According to PET-MAD-S 1.6 (machine-learned potential), cubic potassium tin tungsten oxide K2SnWO6 [Fm-3m, cubic] has a B0 of 172 GPa.

According to r²SCAN, tetragonal calcium lanthanum sulfide CaLaS2 [P4/mmm, tetragonal] has a lattice parameter along the a axis of 4.104 Å, a c of 5.816 Å, a mass density of 4.120 g/cc and an average nearest-neighbor distance ⟨dNN⟩ of 2.902 Å.